- pair of neutral Rh and Ir atoms in vacuum, lowest electronic state found, relative to the separated-atom limit: scalar-relativistic PBE0 (remark: not checked against measurements; lacks spin-orbit coupling, which matters here) interaction energy (1.1 Å apart) 147.1 eV, interaction energy (1.2 Å apart) 88.68 eV, interaction energy (1.3 Å apart) 53.04 eV, interaction energy (1.4 Å apart) 31.28 eV, interaction energy (1.5 Å apart) 17.64 eV, interaction energy (1.6 Å apart) 9.244 eV
- gaseous InH2(CF3): PBE0-D3(BJ) dipole moment 2.66 D, HOMO energy -8.18 eV, theoretical HOMO-LUMO gap 5.86 eV, zero-point energy 64.6 kJ/mol, standard entropy at 298 K 356 J/(mol K), harmonic wavenumber of the strongest infrared band 1156 cm-1
- the gas-phase ion-pair formation e⁻ + WH2Cl4 → WH2Cl3⁺ + Cl⁻ + e⁻: PBE0-D3(BJ)//ωB97X-D3(BJ) (remark: not checked against measurements) thermochemical threshold energy at 0 K 7.41 eV
- amorphous hydrogenated silicon carbide (a-SiC:H) containing 42 at.% hydrogen (Si40C44H60 model), one H2O molecule, at the limiting aperture of a single model cell, centered 1.4 Å from the closest atom of the undeformed glass, with a nearest contact of 1.45 Å from diffusant H to network H: transition-state theory on r²SCAN+rVV10 (remark: not checked against measurements; the glass is a bond-switching model; uncertain by an order of magnitude or more; a real film may be far more permeable) log10 of the permeability in mol/(m s Pa) (that cell's, dilute gas, 200 °C) -20.0, log10 of the permeability in mol/(m s Pa) (that cell's, dilute gas, 400 °C) -18.5